Calculated properties

formula  symmetry  theory  E_form [eV per atom]
RuRh  P-3m1  r²SCAN  -0.01
AcScAu2Ge2  P-3m1  r²SCAN  -0.85
PdSb2O4  P4/ncc  r²SCAN  -1.16
BiZrSbO6  P-31c  r²SCAN  -2.17
Mg2B2O5  P1  r²SCAN  -2.78
C7H7NO5  P21/c  r2SCAN+rVV10  -0.52
CaY5Pd6  Immm  r²SCAN  -0.86
Pd9Pt2Ag  P4/mmm  r²SCAN  -0.02
TlInW2O8  C2/c  r²SCAN  -2.08
Ag2ScTe3  P21/m  r2SCAN+rVV10  -0.55
Cd2SbBr  I-42d  r2SCAN+rVV10  -0.36
Rb2UCl6  C2/m  r2SCAN+U  -2.23